Calculated properties

With r²SCAN+SOC, we obtain for holes in Sr2ZnSbP (Cmc21) (remark: The undoped crystal's own electrons and holes change the coefficient by 10 μV/K or more up to 10¹⁸ per cm³ at 600 K and up to 10¹⁹ at 900 K, and the second set's often at heavier doping and lower temperature too. Those values hang on the gap, and on giving electrons and holes the same relaxation time. r2SCAN usually makes a gap too narrow. HSE06 gives these bands a gap of 0.62 eV) a S (300 K, doping 1e+18 cm⁻³) of 347 uV/K, a S (300 K, doping 1e+19 cm⁻³) of 164 uV/K and a S (300 K, doping 1e+20 cm⁻³) of 49 uV/K. With r²SCAN+SOC, we obtain for p-type conduction in TiRuRhGa (F-43m) (remark: The undoped crystal's own electrons and holes change the coefficient by 10 μV/K or more up to 10²⁰ per cm³ at 300 K, up to 10²⁰ at 600 K and up to 10²⁰ at 900 K, and the second set's often at heavier doping and lower temperature too. Those values, of which some even have their sign reversed, hang on the overlap, and on giving electrons and holes the same relaxation time. HSE06 gives these bands a gap of 0.09 eV) a S (300 K, doping 1e+18 cm⁻³) of -39 uV/K, a S (300 K, doping 1e+19 cm⁻³) of -36 uV/K, a S (300 K, doping 1e+20 cm⁻³) of -8 uV/K and a S (300 K, doping 1e+21 cm⁻³) of 20 uV/K. Calculations on electrons in the conduction band of HfTi2N4 (Cmcm) with r²SCAN+SOC (remark: The undoped crystal's own electrons and holes change the coefficient by 10 μV/K or more up to 10²⁰ per cm³ at 300 K, up to 10²⁰ at 600 K and up to 10²¹ at 900 K, and the second set's often at heavier doping and lower temperature too. Those values, of which some even have their sign reversed, hang on the overlap, and on giving electrons and holes the same relaxation time. r2SCAN can close a real gap. HSE06 gives these bands no gap) yield a S (300 K, doping 1e+18 cm⁻³) of 2 uV/K, a S (300 K, doping 1e+19 cm⁻³) of 2 uV/K, a S (300 K, doping 1e+20 cm⁻³) of 1 uV/K and a S (300 K, doping 1e+21 cm⁻³) of -19 uV/K. Calculations on p-type conduction in HgGa4As4Se (R3m) with HSE06+SOC yield a S (300 K, doping 1e+18 cm⁻³) of 364 uV/K, a S (300 K, doping 1e+19 cm⁻³) of 194 uV/K, a S (300 K, doping 1e+20 cm⁻³) of 86 uV/K and a S (300 K, doping 1e+21 cm⁻³) of 36 uV/K.